First-principles data

Calculations on RhMnGe (space group Pnma) with r²SCAN yield an average vacancy-set energy of 1.49 eV.